Calculated properties

Task: estimate the r2SCAN result for an interstitial N atom (Nᵢ) in Mo₃Si [Pm3̄n] (lowest-energy site, N coordinated by 1 Si and 2 Mo).
Answer: vibrational energy ħω of N in the fixed host (lowest of three modes) 46 meV, vibrational energy ħω of N in the fixed host (middle of three modes) 74 meV and vibrational energy ħω of N in the fixed host (highest of three modes) 101 meV